DFT results

B1 lead monoselenide, (110) slab, 6.6-Å-thick slab; SevenNet-0 (machine-learned potential); surface energy per unit area: 0.4 J/m^2
PbGe₅ in C2/m, no. 12, (110) slab, 8.0-Å-thick slab; RPBE+D3; calculated VBM–CBM gap: 0.0 eV